| Formula | Space group | Case | Functional | Result |
|---|---|---|---|---|
| CaZrAs2 | R-3m | - | r2SCAN | r2SCAN electron-phonon resistivity at 300 K in the lowest-resistivity direction, including any SOC correction 44.80 μΩ·cm |
| Y6P5 | C2/m | - | r2SCAN | r2SCAN electron-phonon resistivity at 300 K in the lowest-resistivity direction, including any SOC correction 21.12 μΩ·cm |
| ZrNb2C3 | P-3m1 | spin-orbit: if heavy | r2SCAN | r2SCAN electron-phonon resistivity at 300 K in the lowest-resistivity direction, including any SOC correction 28.19 μΩ·cm; resistivity anisotropy ρ_max/ρ_min (r2SCAN, with any spin-orbit correction) 1.04; phonon contribution to the electrical resistivity at 77 K (Ziman formula) 3.09 μΩ·cm; (1/ρ)(dρ/dT) of the phonon-limited resistivity at 300 K in r2SCAN with any SOC correction 0.426 % per K; r2SCAN Drude scattering time τ of electrons at 300 K, including any SOC correction 5.9 fs; unscreened plasma frequency (r2SCAN, spin-orbit corrected where applicable) 5.41 eV |